Crystal	Symmetry	System	Theory	Remark	Result
amorphous SiO2 of ordinary density, built by bond switching	-	reaction Si-O + H2O → Si-OH + H-O of one molecule with one Si-O bond, at one 1.62 Å bond picked as typical, with the attacked Si bonded to 4 O, and the leaving O to 2 Si at an angle of 157° to the bond	rev-vdW-DF2 on r²SCAN+rVV10 geometries	barely checked against measurements; the glass is a bond-switching model; probably about 0.2 eV too low, to judge by coupled cluster on molecules	energy of the activated complex relative to the free gas and the bare glass 1.56 eV; barrier height from the molecule's lowest-energy configuration adjacent to the bond 1.83 eV
bixbyite In2O3	Ia-3	Mn on In's site, charge +1, spin 3/2, on the In site with 6 O at a mean 2.18 Å, about S6 symmetry, nucleus: O with 1 Mn at 1.96 Å and 3 In at 2.21 to 2.28 Å, 1.96 Å from the atom with the most spin, mean of 6 alike	r²SCAN on HSE06 geometries	-	eQV_zz/h at the ¹⁷O nucleus -3.81 MHz; atomic spin population (Voronoi partitioning) -0.009 electrons
a-HfO2 slab with 6.7 surface OH per nm²	-	reaction OH* + benzotriazole → C6H4N3* + H2O, 1.19 nm² surface unit cell, gas-phase pressure of 10 Pa	transition-state theory on optB88-vdW//r²SCAN+rVV10	r2SCAN+rVV10 missed its lab check on sticking probabilities; a lower path may exist; one patch of a glass that a learned potential made; other bonds change too; the product can fall back, so it assumes a further step that takes 1 s	log10 of the net turnover frequency in s⁻¹ at 150 °C, neglecting competing reactions -3.9; log10 of the net turnover frequency in s⁻¹ at 250 °C, neglecting competing reactions -2.9; log10 of the net turnover frequency in s⁻¹ at 350 °C, neglecting competing reactions -1.8; log10 of the net turnover frequency in s⁻¹ at 450 °C, neglecting competing reactions -1.1
TaN	P-6m2	W migration by the interstitial mechanism	optB86b-vdW on r²SCAN geometries	not checked against measurements	migration barrier within the (001) plane 1.82 eV; upper limit on the migration energy for diffusion in all three dimensions 2.69 eV; formation energy of the highest transition state for W migration, referenced to bulk W 15.89 eV
Cu (111), bare	-	reaction RuO4 → RuO3* + O* at a full inhibitor layer of butylphosphonic acid (bound by BuPO3H2 → PC4H10O3* + ½ H2; 5.4 per nm²), 1.48 nm² of surface per supercell	r²SCAN+rVV10	not checked against measurements; a higher saddle may lie on the way; from a constrained structure, not a true saddle; the inhibitors move aside, over an unknown barrier	apparent activation energy relative to the separated reactants 0.83 eV; increase in TS energy caused by the inhibitor, relative to the uninhibited surface, each at its best site 3.64 eV
scandium trialuminide (Al3Sc)	Pm-3m, No. 221	Ag substitutional on Sc	RPBE + defect scattering theory	not checked against measurements	residual resistivity per atomic percent in the dilute limit 19.7 μΩ cm per at.%
a-Al2O3 slab with 7.2 surface OH per nm²	-	reaction OH* + phenol → OPh* + H2O, 1.11 nm² surface unit cell, gas-phase pressure of 10 Pa	transition-state theory on HSE06-D3(BJ)//r²SCAN+rVV10	r2SCAN+rVV10 missed its lab check on sticking probabilities; includes a surface proton's move; one patch of a glass that a learned potential made; other bonds change too; the slab has a lower form	log10 of the net turnover frequency in s⁻¹ at 150 °C, neglecting competing reactions 1.9; log10 of the net turnover frequency in s⁻¹ at 250 °C, neglecting competing reactions 3.1; log10 of the net turnover frequency in s⁻¹ at 350 °C, neglecting competing reactions 2.4; log10 of the net turnover frequency in s⁻¹ at 450 °C, neglecting competing reactions 1.9
wurtzite GaN	P63mc	F on N's site next to a vacancy of Ga, charge +1, spin 1, about Cs symmetry, nucleus: Ga with 4 N at 1.93 to 1.95 Å, 1.93 Å from the atom with the most spin, mean of 2 alike	HSE06 hybrid DFT	the ground state is unsure	nuclear quadrupole coupling constant (NQCC) of gallium-69 11.5 MHz; EFG asymmetry (Vxx − Vyy)/Vzz 0.14; atomic spin population (Voronoi partitioning) -0.006 electrons; local s-channel spin population (PAW-sphere projection) -0.006 electrons; Np↑ − Np↓ in the atom's PAW sphere -0.011 electrons; d-orbital spin population in the atom's PAW sphere 0.009 electrons
beta-gallium oxide	C2/m, No. 12	C substitutional on O, O sublattice position coordinated by 3 Ga atoms, mean separation 1.87 Å, total spin magnetization 1 μB (charge state +5), 0 μB (charge state +4)	HSE06 hybrid DFT	it has rearranged away from the named sites; the same atoms are lower as another defect; an unsure charge correction; one vibration describes it poorly; such barriers missed their lab check, and real ones can be far lower	ΔEb for electron capture, q = +5 (classical, from potential energy curves along the configuration coordinate) 1.33 eV; nonradiative electron capture barrier in the Marcus approximation, charge state +5 before capture 0.49 eV
reaction [Mn(H2O)6]²⁺ + C6H5N3 ⇌ [Mn(C6H5N3)(H2O)5]²⁺ + H2O in aqueous solution	-	ligand, in any protonation state: benzotriazole	PBE0-D3(BJ)/SMD//B3LYP-D4 with 12 explicit outer waters	the same calculation in ωB97M-V/SMD missed its lab check; the method's mean absolute error on like measurements is 2.2 log units	log10 of the stability constant at 25 °C 0.5
isolated slab with 2 metal-atom layers built from bulk ferroelectric Pca21 Hf0.5Zr0.5O2 in the (111) orientation	-	P ∥ c, alt. Hf/Zr planes, O swapped for 2 F on both sides, 4× per side per 45 Å²	r²SCAN+rVV10	not checked against measurements; includes the effect of the field from its faces' net charge; it may have no barrier to the lower form; only metastable	excess stress per surface in the direction of the 7.14 Å cell edge (positive values tensile) -2.26 N/m; excess in-plane normal force per unit width per face perpendicular to the 7.14 Å cell edge (positive in tension) -1.03 N/m; excess shear stress abs(σ12) per slab surface (axis 1 along the 7.14 Å lattice vector) 0.32 N/m
silicon (Si)	Fd-3m, No. 227	ordered substitutional alloy with Ge occupying 1/16 of the Si sites, neutral Si15Ge supercell, space group F-43m, uniaxial tension along [111], all other stress components relaxed	r2SCAN meta-GGA	-	transverse strain ε_[1-10] under an applied tensile strain of 15% -1.4 %; transverse strain ε_[1-10] under an applied tensile strain of 17.5% -1.6 %; transverse strain ε_[1-10] under an applied tensile strain of 20% -1.7 %; transverse strain ε_[1-10] under an applied tensile strain of 22.5% -1.7 %
AlN(10-10) with NH2 on every surface Al and H on every surface N, one per atom	-	reaction N-AlCl2* + NH3 → N-AlCl(NH2)* + HCl (co-reactant's ligand exchange; following N-H* + AlCl3 → N-AlCl2* + HCl; the grafted Al is bonded to one N and two NH2 of the surface), slab model with a 0.93 nm² lateral cell	transition-state theory on r²SCAN+rVV10	this method missed its lab check on barriers; a higher saddle may lie on the way; the products lie above the transition state	base-10 logarithm of the rate constant (s⁻¹) at 300 °C, with the adsorbed state as the initial state 4.0; base-10 logarithm of the rate constant (s⁻¹) at 400 °C, with the adsorbed state as the initial state 5.2
wurtzite-type GaN with boron substituted on 16.7% of the cation sites	-	ε = -3% (biaxial), (0001) film, Ga40B8N48 SQS supercell, collective wurtzite-to-wurtzite inversion via the layered-hexagonal geometry	GGA-PBEsol	the same calculation in r2SCAN+rVV10 missed its lab check; real films switch at far lower fields	theoretical intrinsic coercivity from the steepest slope of the polarization-reversal path, forward 48.9 MV/cm; backward intrinsic coercive field (maximum-slope estimate from the switching path) 46.7 MV/cm
gaseous La(OMe)⁺	-	doublet, cation of: methoxolanthanum	ωB97X-D3(BJ)	-	distance between La and O 2.058 Å
exchange reaction IrH(CO)4(g) + SiH2Cl2(g) → IrCl(CO)4(g) + SiH3Cl(g)	-	-	PBE0-D3(BJ)//ωB97X-D3(BJ)	not checked against measurements	ΔH of reaction at 298 K 102.4 kJ mol⁻¹